Calculated properties

1. bare cubic TaN(100), distorted, surface Ta atom (bonded to 5 N, and to 2 C of the adsorbate; 0.7 Å below the adsorbate-free surface's top heavy atom) beside intact adsorbed CoCp2, coverage 0.65 per nm²: RPBE ΔSCF on r²SCAN+rVV10 geometries (remark: its lab check passed, but had no case like this; the thin slab distorts; the surface is metastable, as it has a lower form; partly dissociated, with a bond stretched by over 18%; the slab is probably too thin, so it may be 0.4 eV off; its calibration, in a metal, may not carry over) Ta 4f7/2 core-level binding energy (CLBE, Fermi-level reference, aligned to one measured peak) 23.80 eV
2. clean Ta(110) surface, surface Ta atom (bonded to 10 Ta, and to 2 Cl of the adsorbate; level with the adsorbate-free surface's top heavy atom) beside reacted WCl5 (split into ClW (on Ta) and 4 × Cl (on Ta)), surface coverage 0.81 nm⁻²: RPBE ΔSCF on r²SCAN+rVV10 geometries (remark: its lab check passed, but had no case like this; other products may be lower) Ta 4f7/2 core-level binding energy (CLBE, Fermi-level reference, aligned to one measured peak) 22.17 eV, Ta 4f7/2 BE shift from the substrate signal 0.60 eV